Simulation summary

We ran r2SCAN shifted to the HSE06 gap on trigonal O2SSr2TeZn2 (space group P3m1, No. 156) and found that its long-wavelength refractive index is 2.22, its ε∞ is 4.94, its index of refraction at 589 nm is 2.33, its static electronic birefringence is 0.164, its Δn(589 nm) is 0.204 and its optical absorption edge at 1 μm⁻¹ (direct transitions only) is 3.36 eV.
We ran r2SCAN shifted to the HSE06 gap on monoclinic CsO6RbV2 (space group C2/c, No. 15) and found that its long-wavelength refractive index is 1.79, its ε∞ is 3.21, its index of refraction at 589 nm is 1.83, its static electronic birefringence is 0.144, its Δn(589 nm) is 0.153 and its Abbe no. is 27.
We ran r2SCAN shifted to the HSE06 gap on tetragonal F4LaLi (space group I41/a, No. 88) and found that its long-wavelength refractive index is 1.49, its ε∞ is 2.21, its index of refraction at 589 nm is 1.49, its static electronic birefringence is 0.020, its Δn(589 nm) is 0.021 and its Abbe no. is 100.
When triclinic Gd3O12Y5 (space group P1, No. 1) is calculated with r2SCAN shifted to the HSE06 gap, the long-wavelength refractive index is 1.91, the ε∞ is 3.65, the index of refraction at 589 nm is 1.94, the static electronic birefringence is 0.000, the Δn(589 nm) is 0.000 and the Abbe no. is 43.